Calculated properties

- V₂ZnAl [P4/mmm, #123]: r2SCAN magnitude of C_Q(Zn) 17.6 MHz, frequency of the uppermost Zn NQR line 5.27 MHz, EFG V_zz (Al) -2.45 ×10²¹ V/m², EFG asymmetry parameter η at the Al site 0.00, magnitude of C_Q(Al) 8.70 MHz, frequency of the uppermost Al NQR line 2.61 MHz
- Er₃FeSi₃ [C2/m, #12]: r2SCAN (ρλ)_max (worst transport axis) 69.6 ×10⁻¹⁶ Ω m²